DFT results

According to HSE06+D3, P2S6Sn [R3] has a volume per atom of 21.5 A^3/atom.

At the r²SCAN+rVV10 level, CrO6TiV2 [R3] shows a volume per atom of 10.0 A^3/atom.

According to PBEsol+DMFT at 600 K, Ni(OH)3 [R3] (double counting: following, kelvin: 600) has a smaller of the magnetic-ion shares of the valence and conduction band edge states in DMFT, taken as 0 when no gap exists or a wide band sets it of 3 %.

According to r²SCAN+rVV10, rhombohedral CsGeBr3 [R3m] has a ρ_calc of 4.24 g/cm^3, an E_hull (compound itself excluded from the hull) of -28 meV atom⁻¹ and a cohesive energy (E_coh) of 3.10 eV atom⁻¹.

According to r²SCAN, Lu2NaO6Ru [P2_1/c] has a volume per atom of 11.8 A^3/atom.

According to r²SCAN+U, Cl6CrPd [R3] has a calculated bandgap of 0.65 eV.

According to PBEsol, CuLiO2 [R-3m] has a formation energy per atom of -1.08 eV atom⁻¹.

At the HSE06 level, AlCsTe2 [I4/mcm] shows a formation energy per atom of -0.94 eV atom⁻¹.